Simulation summary

Task: estimate the DFT-LDA result for ZrHf2C2N(11-20) in P3m1 (8.1 Å film) (remark: doubtful: it includes the strain energy of another functional's geometry).
Answer: specific surface energy 3.8 J m⁻²

Q: What does HSE give for MoWNbTa(110) in P4mm (4.5 Å film) (remark: doubtful: it includes the strain energy of another functional's geometry)?
A: The specific surface energy is 3.1 J m⁻².

Q: What does GGA-PBEsol give for the (001) surface of CaNiSi2 in Cmcm (7.8 Å film)?
A: The specific surface energy is 1.4 J m⁻².

Q: What does r²SCAN give for the (10-10) surface of delafossite AgInO2 in R-3m (3.8 Å film)?
A: The specific surface energy is 1.5 J m⁻².

Q: What does r2SCAN+rVV10 give for the (11-20) surface of V3CoNi2Si3 in P3m1 (5.6 Å film)?
A: The specific surface energy is 1.9 J m⁻².

Q: What does GGA-PBEsol give for GaNiRh2Sc4(10-10) in R-3m (3.9 Å film)?
A: The specific surface energy is 1.6 J m⁻².

Task: estimate the MACE-MPA-0 (machine-learned potential) result for ordered Cd0.75Hg0.25O(110) in Pmn2_1 (9.6 Å film).
Answer: specific surface energy 0.5 J m⁻²

Task: estimate the DFT-LDA result for AlZnCoRh(110) in F-43m (10.3 Å film) (remark: doubtful: it includes the strain energy of another functional's geometry).
Answer: specific surface energy 2.4 J m⁻²

Q: What does HISS give for the (10-10) surface of TaNiSi in P-62m (5.3 Å film) (remark: doubtful: it includes the strain energy of another functional's geometry)?
A: The specific surface energy is 3.2 J m⁻².

Task: estimate the rMS-RPBEl result for InScS2(11-20) in P6_3/mmc (9.2 Å film) (remark: doubtful: it includes the strain energy of another functional's geometry).
Answer: specific surface energy 0.5 J m⁻²

Q: What does HSE12s give for the (010) surface of Co2AgCu2Al5 in Cm (8.0 Å film) (remark: doubtful: it includes the strain energy of another functional's geometry)?
A: The specific surface energy is 1.5 J m⁻².

Q: What does HSE give for AgLuTe2(100) in P-42_1m (13.7 Å film)?
A: The specific surface energy is 0.4 J m⁻².

Task: estimate the DFT-LDA result for TiCuGe(001) in I4/mmm (13.0 Å film).
Answer: specific surface energy 1.9 J m⁻²

Task: estimate the HISS result for the (11-20) surface of SrYPt2P2 in P-3m1 (4.1 Å film) (remark: doubtful: it includes the strain energy of another functional's geometry).
Answer: specific surface energy 1.3 J m⁻²

Q: What does GGA-PBEsol give for Ni2PtRu(110) in P4/mmm (11.2 Å film)?
A: The specific surface energy is 2.7 J m⁻².

Q: What does r²SCAN give for Ir6VTi5(001) in Immm (6.1 Å film)?
A: The specific surface energy is 2.6 J m⁻².

Q: What does r²SCAN give for CuTaTi(100) in P4/nmm (6.4 Å film)?
A: The specific surface energy is 2.4 J m⁻².

Q: What does r²SCAN give for ZnSr(001) in Pnma (9.3 Å film)?
A: The specific surface energy is 0.6 J m⁻².

Q: What does r²SCAN give for SnCdPb2Se4(11-20) in R3m (8.4 Å film)?
A: The specific surface energy is 0.2 J m⁻².

Q: What does HSE give for Hf4C3(11-20) in R-3m (8.2 Å film) (remark: doubtful: it includes the strain energy of another functional's geometry)?
A: The specific surface energy is 3.2 J m⁻².

Task: estimate the HSE result for PdTa(110) in P4/mmm (11.8 Å film) (remark: doubtful: it includes the strain energy of another functional's geometry).
Answer: specific surface energy 2.5 J m⁻²

Q: What does HSE give for AuTi4C2Sb(11-20) in P-6m2 (6.2 Å film) (remark: doubtful: it includes the strain energy of another functional's geometry)?
A: The specific surface energy is 1.9 J m⁻².

Task: estimate the GGA-PBEsol result for rutile IrO2(100) (9.0 Å film).
Answer: specific surface energy 2.3 J m⁻²

Task: estimate the PET-OMat-S (machine-learned potential) result for La2MgN2(100) in I4/mmm (9.3 Å film).
Answer: specific surface energy 0.9 J m⁻²